Computed values

Task: estimate the PBE0-D3(BJ)//ωB97X-D3(BJ) result for gaseous AcOH (name: acetic acid).
Answer: vertical IP 10.65 eV and adiabatic IP 10.31 eV

Q: What does PBE0-D3(BJ)//ωB97X-D3(BJ) give for gaseous GeMe3I (name: iodotrimethylgermane) (remark: not checked against measurements)?
A: The vertical IP is 8.86 eV, the adiabatic IP is 8.62 eV and the EA_ad (anion is a loosely bound fragment complex) is 0.17 eV.

Task: estimate the ωB97M-V//ωB97X-D3(BJ) result for gaseous Ge(NHMe)(NEtMe) (name: (ethylmethylamido)(methylamido)germanium) (remark: not checked against measurements).
Answer: vertical IP 7.93 eV and adiabatic IP 7.45 eV

Task: estimate the ωB97M-V//ωB97X-D3(BJ) result for gaseous TiOI2 (name: diiodooxotitanium) (remark: not checked against measurements).
Answer: vertical IP 9.91 eV, adiabatic IE with rearrangement upon ionization 9.36 eV and electron affinity (adiabatic) 3.03 eV

Q: What does B2GP-PLYP-D3(BJ)//ωB97X-D3(BJ) give for gaseous TiCl3(OEt) (name: trichloro(ethoxo)titanium) (remark: not checked against measurements)?
A: The vertical IP is 11.18 eV, the vertical electron affinity EA_v is 1.24 eV, the electron affinity (adiabatic) is 1.96 eV and the anion vertical detachment energy is 2.50 eV.

Q: What does PBE0-D3(BJ)//ωB97X-D3(BJ) give for gaseous CH2FCH2F (name: 1,2-difluoroethane)?
A: The vertical IP is 12.13 eV and the adiabatic IP is 11.15 eV.

Task: estimate the B2GP-PLYP-D3(BJ)//ωB97X-D3(BJ) result for gaseous Hf(NH2)(NMe2)2 (name: amidobis(dimethylamido)hafnium) (remark: not checked against measurements).
Answer: vertical IP 5.51 eV, adiabatic IP 5.37 eV, electron affinity (adiabatic) 0.25 eV and anion vertical detachment energy 0.43 eV

Task: estimate the CCSD(T)//ωB97X-D3(BJ) result for gaseous Te(NH2) (name: amidotellurium) (remark: not checked against measurements).
Answer: vertical IP 8.18 eV, vertical electron affinity EA_v 1.22 eV, electron affinity (adiabatic) 1.61 eV and anion vertical detachment energy 1.68 eV

Task: estimate the r2SCAN-D4//ωB97X-D3(BJ) result for gaseous Cr(OH) (name: hydroxochromium) (remark: not checked against measurements).
Answer: vertical IP 7.94 eV, adiabatic IP 7.84 eV, vertical electron affinity EA_v 0.50 eV, electron affinity (adiabatic) 0.52 eV and anion vertical detachment energy 0.55 eV

Q: What does CCSD(T)//ωB97X-D3(BJ) give for gaseous AlMe(NEt2) (name: (diethylamido)(methyl)aluminium) (remark: not checked against measurements)?
A: The vertical IP is 7.03 eV, the adiabatic IP is 5.78 eV, the vertical electron affinity EA_v is 0.75 eV, the electron affinity (adiabatic) is 1.10 eV and the anion vertical detachment energy is 1.34 eV.

Q: What does PBE0-D3(BJ)//ωB97X-D3(BJ) give for gaseous GaCl2(OMe) (name: dichloro(methoxo)gallium) (remark: not checked against measurements)?
A: The vertical IP is 10.59 eV, the adiabatic IP is 9.87 eV, the vertical electron affinity EA_v is 0.21 eV, the electron affinity (adiabatic) is 1.55 eV and the anion vertical detachment energy is 3.07 eV.

Task: estimate the B2GP-PLYP-D3(BJ)//ωB97X-D3(BJ) result for gaseous SbI3 (name: antimony triiodide) (remark: not checked against measurements).
Answer: vertical IP 8.87 eV, adiabatic IE with rearrangement upon ionization 8.83 eV and electron affinity (adiabatic) 2.18 eV

Q: What does ωB97M-V//ωB97X-D3(BJ) give for gaseous Ti(CF3)Cl3 (name: trichloro(trifluoromethyl)titanium) (remark: not checked against measurements)?
A: The vertical IP is 11.32 eV, the adiabatic IE with rearrangement upon ionization is 10.15 eV, the vertical electron affinity EA_v is 2.68 eV, the electron affinity (adiabatic) is 3.30 eV and the anion vertical detachment energy is 3.77 eV.

Task: estimate the ωB97M-V//ωB97X-D3(BJ) result for gaseous Si(SiH3)3 (name: tris(silyl)silicon) (remark: not checked against measurements).
Answer: vertical IP 7.70 eV, vertical electron affinity EA_v 1.72 eV, electron affinity (adiabatic) 2.54 eV and anion vertical detachment energy 3.35 eV

Q: What does CCSD(T)//ωB97X-D3(BJ) give for gaseous IrBr(CO)2 (name: bromodicarbonyliridium) (remark: not checked against measurements)?
A: The vertical IP is 9.56 eV, the adiabatic IP is 9.36 eV, the vertical electron affinity EA_v is 1.65 eV, the electron affinity (adiabatic) is 2.15 eV and the anion vertical detachment energy is 2.64 eV.

Q: What does PBE0-D3(BJ)//ωB97X-D3(BJ) give for gaseous Mo(NCMe)2 (name: bis(acetonitrile)molybdenum) (remark: not checked against measurements)?
A: The vertical IP is 3.68 eV, the adiabatic IP is 3.71 eV, the electron affinity (adiabatic) is 1.02 eV and the anion vertical detachment energy is 1.49 eV.

Q: What does CCSD(T)//ωB97X-D3(BJ) give for gaseous GeH2I (name: iodogermyl radical) (remark: not checked against measurements)?
A: The vertical IP is 8.38 eV, the adiabatic IP is 7.66 eV and the electron affinity (adiabatic) is 2.53 eV.

Task: estimate the CCSD(T)//ωB97X-D3(BJ) result for gaseous CClI (name: chloroiodomethylene).
Answer: vertical IP 9.22 eV and adiabatic IP 8.61 eV

Task: estimate the PBE0-D3(BJ)//ωB97X-D3(BJ) result for gaseous BCl (name: boron monochloride).
Answer: vertical IP 9.92 eV and adiabatic IP 9.71 eV

Q: What does B2GP-PLYP-D3(BJ)//ωB97X-D3(BJ) give for gaseous Sc(MeCp) (name: (methylcyclopentadienyl)scandium) (remark: not checked against measurements)?
A: The vertical IP is 5.41 eV, the adiabatic IP is 5.38 eV, the vertical electron affinity EA_v is 0.51 eV, the electron affinity (adiabatic) is 0.61 eV and the anion vertical detachment energy is 0.60 eV.

Q: What does CCSD(T)//ωB97X-D3(BJ) give for gaseous CFI2 (name: fluorodiiodomethyl radical) (remark: not checked against measurements)?
A: The vertical IP is 8.11 eV, the vertical electron affinity EA_v is 1.17 eV, the electron affinity (adiabatic) is 2.51 eV and the anion vertical detachment energy is 3.30 eV.

Q: What does CCSD(T)//ωB97X-D3(BJ) give for gaseous Bi(OMe)2 (name: dimethoxobismuth) (remark: not checked against measurements)?
A: The vertical IP is 7.51 eV, the adiabatic IP is 7.08 eV, the vertical electron affinity EA_v is 1.21 eV, the electron affinity (adiabatic) is 1.53 eV and the anion vertical detachment energy is 1.58 eV.

Q: What does CCSD(T)//ωB97X-D3(BJ) give for gaseous TiH2Cl2 (name: dichlorodihydridotitanium) (remark: not checked against measurements)?
A: The vertical IP is 11.53 eV, the adiabatic IE with rearrangement upon ionization is 7.99 eV, the vertical electron affinity EA_v is 1.84 eV, the electron affinity (adiabatic) is 2.22 eV and the anion vertical detachment energy is 2.53 eV.

Q: What does CCSD(T)//ωB97X-D3(BJ) give for gaseous PO(OH) (name: hydroxooxophosphorus) (remark: not checked against measurements)?
A: The vertical IP is 11.30 eV, the adiabatic IP is 10.98 eV, the electron affinity (adiabatic) is 0.28 eV and the anion vertical detachment energy is 0.54 eV.